Simulation summary

compound & space group & system & measured & functional & remark & calculated widest gap near the Fermi level [eV] & calculated gap between filled and empty levels [eV] \\
\hline
TiSn2Pt2Se10 & - & 2D slab & - & HSE12+SOC & - & 1.109 & 1.109 \\
K2LiAlH6 & Fm-3m & - & - & DFT (PBEsol) & - & 2.347 & 2.347 \\
Ag2HgBr2I2 & C2 & - & - & HSE06 hybrid DFT & - & 2.310 & 2.310 \\
GaAl2PSb2 & P1 & neutral antisite P on the Sb sublattice (site 2 of 4), 24 atoms/cell & - & HSE06 hybrid DFT & - & 1.067 & 1.067 \\
RbH2SeI & Pmma & - & - & mBJ & - & 5.039 & 5.039 \\
Ga6PAs3Sb2 & C222 & neutral Sb vacancy, 24 atoms/cell & - & PBE0-1/3 & - & 0.449 & 0.000 \\
K2PbZrSe4 & P2/m & - & - & HSE06 hybrid DFT & - & 1.009 & 1.009 \\
InGaZnO4 & R3m & Mg atom occupying a Ga lattice site, substituted fraction x = 1/4 & undoped InGaZnO4 (R-3m): band gap 3.5 eV (single crystal) & r²SCAN+rVV10 & - & 2.014 & 0.000 \\
ordered Sc0.5In0.375Al0.125N & Pmm2 & P atom occupying a N lattice site (site 3 of 6), substituted fraction x = 1/16 & - & HSE06 hybrid DFT & - & 1.018 & 1.018 \\
Na3Sr3La3O2F16 & P1 & pair in the middle configuration & - & DFT (PBEsol) & - & 4.536 & 0.471 \\
FrYPo2 & P6_3/mmc & neutral Po vacancy, 32 atoms/cell & - & DFT (PBEsol) & doubtful: the moment doesn't fit the electron count, so bands are partly filled on this k-mesh & 0.243 & 0.000 \\
NaInSeTe & Cc & - & - & DD-RSH-CAM & - & 2.708 & 2.708 \\